1. SrTe (strontium monotelluride) [P6_3/mmc, no. 194], uniaxially strained by +2.4% along [11-20]: PBEsol strain energy per atom 2.601 meV/atom, σ (uniaxial, tension positive) 0.957 GPa
2. Cs2NaRhF6 [Fm-3m, no. 225], +3% (001) biaxial strain: LDA strain energy per atom 7.330 meV/atom, average of the two in-plane principal stresses (tension taken as positive) 2.430 GPa
3. ordered GaP0.6Sb0.4 [R3m, no. 160], +1% (11-20) biaxial strain: PBEsol strain energy per atom 1.933 meV/atom, average of the two in-plane principal stresses (tension taken as positive) 1.369 GPa
4. ZnTe (zinc telluride) [F-43m, no. 216], uniaxially strained by +2.4% along [001]: PET-OMat-S (machine-learned potential) strain energy per atom 1.819 meV/atom, σ (uniaxial, tension positive) 0.834 GPa